DFT results

compound  space group  case  theory  remark  result
Ca3Hg2  P4/mbm  -  DFT (r2SCAN)  -  compression modulus 34 GPa
Cu(110) with a V3Sb(110) overlayer, lattice match 3  -  -  r2SCAN+rVV10  -  interface separation energy 4.21 J/m²; shortest interatomic distance across the interface 2.30 Å; work function difference (V3Sb minus Cu) -0.694 eV
trigonal GeO2(10-11)/BaMg2Sb2(0001) junction, lattice match 2  -  -  r2SCAN+rVV10 with HSE06 band edges  -  ΔE_v (GeO2 relative to BaMg2Sb2) -4.01 eV; ΔE_c (GeO2 relative to BaMg2Sb2) 0.259 eV
Fm-3m SrF2(110) on C2/m Ga2O3(100)  -  -  r2SCAN+rVV10 with HSE06 band edges  -  ΔE_v (SrF2 relative to Ga2O3) -2.08 eV; ΔE_c (SrF2 relative to Ga2O3) 2.82 eV
Sc2Fe3Si  P63/mmc  (10-10) surface  DFT (r2SCAN)  -  surface energy 2.0 J/m²
P-4m2 CdZnTe2(112) [zincblende (110)] on Pnma BaCu2S2(001)  -  -  r2SCAN+rVV10 with HSE06 band edges  -  ΔE_v (CdZnTe2 relative to BaCu2S2) -0.0712 eV; ΔE_c (CdZnTe2 relative to BaCu2S2) -0.574 eV
MnFeGa(010)  Pnma, no. 62  -  DFT (r2SCAN)  -  electron work function 4.4 eV
GaAs1−xSbx (x = 0.3125)/Al0.25Ga0.75As0.625Sb0.375 interface (substrate: GaAs(001))  -  -  HSE06+SOC  -  ΔE_c (Al0.25Ga0.75As0.625Sb0.375 relative to GaAs0.6875Sb0.3125) 0.227 eV; ΔE_v (GaAs0.6875Sb0.3125 relative to Al0.25Ga0.75As0.625Sb0.375) 0.0446 eV; calculated band gap E_g of GaAs0.6875Sb0.3125 0.909 eV; calculated band gap E_g of Al0.25Ga0.75As0.625Sb0.375 1.18 eV
Au(111) with a VH2(111) overlayer  -  -  r2SCAN+rVV10  -  interface separation energy 2.00 J/m²; shortest interatomic distance across the interface 2.47 Å; work function difference (VH2 minus Au) -0.703 eV
hexagonal BN(0001) with a BaPdS2(110) overlayer, lattice match 2  -  -  r2SCAN+rVV10  -  interface separation energy 0.314 J/m²; shortest interatomic distance across the interface 3.17 Å; interface dipole 0.240 eV
Zn2PN3(100)/ferroelectric orthorhombic HfO2(210) junction  -  -  r2SCAN+rVV10 with HSE06 band edges  -  ΔE_v (Zn2PN3 relative to HfO2) 1.65 eV; ΔE_c (Zn2PN3 relative to HfO2) -0.182 eV
GeSe(100) with an InTe(111) overlayer  -  -  r2SCAN+rVV10  this method failed a lab check: work of separation  interface separation energy 0.462 J/m²